Calculated properties

Compound & Space group & System & Method & Remark & Surface energy per unit area [J/m²] \\
\hline
zinc monoxide(001) & #62 & 10.4-Å-thick slab & PET-OMAD-S (machine-learned potential) & - & 0.58 \\
Fe$_2$Co$_2$Al$_7$ intermetallic & #12 & (100) slab, 8.9-Å-thick slab & r2SCAN & - & 2.21 \\
HfW3C4 & C2/m & (010) surface, 4.7 Å film & HSE06 & doubtful: it includes the strain energy of another functional's geometry & 3.14 \\
SnCdTlKTe$_4$(010) & #23 & 16.8-Å-thick slab & HISS & doubtful: it includes the strain energy of another functional's geometry & 0.15 \\
Pt2Pd2Ni5 & C2/m & (100) surface, 10.4 Å film & HISS & doubtful: it includes the strain energy of another functional's geometry & 1.57 \\
Zr$_4$RuRh intermetallic & #123 & (101) slab, 9.4-Å-thick slab & r2SCAN+SOC & doubtful: it includes the strain energy of another functional's geometry & 2.04 \\
sodium fluoride NaF$_3$ & #166 & (11$\bar{2}$0) slab, 3.7-Å-thick slab & PBEsol & - & 0.20 \\
indium aluminum nitride In$_2$AlN$_3$ & #119 & (100) slab, 8.4-Å-thick slab & PET-MAD-S 1.6 (machine-learned potential) & - & 1.72 \\